{"formula": "Ga6 Mg5", "sg": "Cmmm", "xc": "DFT (r2SCAN)", "bulk modulus [GPa]": 53}
{"formula": "divanadium nitride", "sg": "P-3m1", "xc": "DFT (r2SCAN)", "density [g/cm³]": 6.15, "energy above competing phases [meV/atom]": 59, "cohesive energy [eV/atom]": 5.73, "states at Fermi level [per eV per atom]": 0.57, "experiment": "V2N (P-31m): density = 5.99 g/cm³"}